r2SCAN meta-GGA predicts that hexagonal W2OsN (tungsten osmium nitride) [#187] has a total magnetic moment per atom of 0.00 μB/atom. r2SCAN meta-GGA predicts that the (1 1 0) surface plane of cubic Ca24PtSn3O32 (calcium platinum tin oxide) [#221] has a γ_surf of 1.45 J m⁻². r2SCAN meta-GGA predicts that Re3RuC2 [Pmn21] has a shear modulus of elasticity of 243 GPa and an E-modulus of 607 GPa. r2SCAN meta-GGA gives hexagonal hafnium nitride [#194] (spin-paired calculation) a formation energy of -1.82 eV/atom. In the lab, HfN (NaCl type, Fm-3m) shows a formation enthalpy of -369.4 kJ/mol. r2SCAN+rVV10 predicts that ZrAl8C7 [R-3m] has a formation energy of -0.32 eV/atom. evGW0 predicts that chalcopyrite BeGeP2 has a calculated energy band gap of 1.91 eV. r2SCAN meta-GGA gives orthorhombic intermetallic Fe7Co11 [#65] a bulk modulus B0 of 201 GPa. r2SCAN+rVV10 gives Sn3(SO4)2(SeO4)4 [P21/c] a total magnetic moment per atom of 0.00 μB/atom.